r²SCAN+rVV10 predicts that LiOH·H₂O(100) [Ama2] has a surface energy of 0.50 J/m^2.